Simulation summary

Co2WSi3 (P-4m2) / PBEsol / bulk modulus 216 GPa
Tl₅Cl₂Br₃ (C2/m) / PET-MAD-S 1.6 (machine-learned potential) / bulk modulus 19 GPa
Sr₂CuO₄ (I4/mmm), at 4 GPa / HSE06 / density of states within about 0.2 eV of the Fermi level 0.091 states/eV per atom
YPd₂Al (P6₃/mmc) / rMS-RPBEl (remark: doubtful: it includes the strain energy of another functional's geometry) / formation energy -1.0 eV/atom
MgZnS₂ (R3m), on the lattice of MgZnSe2 / r²SCAN / mean distance to the nearest neighbour 2.474 Å / mean distance from the S site to its 4 nearest neighbours 2.513 Å
K₃AlP₂ (Ibam) / PBE0 / theoretical smallest direct gap 2.235 eV
NiPtAl₄ (P4/mmm) / HSE06 / density of states within about 0.4 eV of the Fermi level 0.343 states/eV per atom / energy of mixing from PtAl2 and NiAl2 in the Fm-3m structure 6.626 meV/atom
LuAgSSe (R3̄m) / MACE-MPA-0 (machine-learned potential) / bulk modulus 62 GPa
Li₂AlBSe₄ (I4̄) / rVV10+U / theoretical smallest direct gap 2.544 eV
YInCO (R3̄m) / PBEsol / hole mass (harmonic mean over directions) 0.252 m_e / shear modulus (Hill average) 73.74 GPa / Young's modulus (Hill average) 187.5 GPa / elastic constant C11 271.5 GPa / elastic constant C12 71.16 GPa
CdZn₃O₄ (P4̄m2) / MACE-MPA-0 (machine-learned potential) / elastic constant C44 46.31 GPa / Poisson's ratio (Hill average) 0.371 / longitudinal speed of sound in a polycrystal 5.239 km/s / transverse speed of sound in a polycrystal 2.371 km/s / elastic Debye temperature 334.7 K
Nb₃WCN₂ (Imm2) / PBEsol / formation energy -0.8 eV/atom
Föppl-structure LiO, -0.8% biaxial strain in the (10-10) plane / PET-MAD-S 1.6 (machine-learned potential) / energy relative to the unstrained cell 0.619 meV/atom / mean in-plane stress, positive in tension -1.614 GPa
perovskite LaYO₃ / PBEsol / lowest optical phonon at the zone centre (negative if imaginary) 61.66 cm⁻¹ / mean electronic relative permittivity 4.654 / long-wavelength refractive index (mean over directions) 2.157
ZnIn2GeO6 (R3) / LDA (remark: doubtful: it includes the strain energy of another functional's geometry) / formation energy -1.9 eV/atom
ThCr2Si2-type SrCo2Si2 (I4/mmm) / PBEsol / density of states within about 0.2 eV of the Fermi level 0.445 states/eV per atom